Computed values

Crystal, Symmetry, System, Functional, Remark, Result
InN2Sc, R-3m, -, PBEsol on HSE06 bands + spin-orbit coupling, doubtful, "electron mobility (directional average, 300 K) 110.1 cm²/Vs; basal-plane electron mobility at 300 K 107.8 cm²/Vs; electron mobility (∥ c, 300 K) 114.6 cm²/Vs; one-third of the trace of the hole mobility tensor at 300 K 166.9 cm²/Vs; μh (⊥ c, 300 K) 213.8 cm²/Vs; hole mobility along the c axis at 300 K 72.96 cm²/Vs"
Au2In2SbSn, R3m, -, PBEsol, -, V/N 24 Å3/atom
Mo2TaTi2, R-3m, -, r²SCAN+SOC, -, V/N 16 Å3/atom
Cd2S3Se2Zn3, Imm2, +1% (010) biaxial strain, LDA, -, V/N 22 Å3/atom
Ca6OSn2, Fm-3m, -, SevenNet-l3i5 (machine-learned potential), -, formation energy per atom -1.1 eV atom⁻¹
ZrPtGa, P63/mmc, -, MACE-MPA-0 (machine-learned potential), -, VRH shear modulus G 53.08 GPa; Hill Young's modulus EH 141.5 GPa; stiffness matrix element C11 264.7 GPa; stiffness matrix element C12 141.2 GPa; stiffness matrix element C13 96.64 GPa; stiffness matrix element C33 151.1 GPa
CNVW, P3m1, "under uniaxial strain of +1.6% in the [11-20] direction, other dimensions fixed", OFR2, -, average DOS within approximately ±0.2 eV of the Fermi level 0.203 states/eV per atom; average Fermi velocity 2.698 10⁵ m/s
In2GaN3, P-3m1, +0.75% uniaxial strain along [0001], GW (G0W0@HSE06), -, computed direct band gap 1.645 eV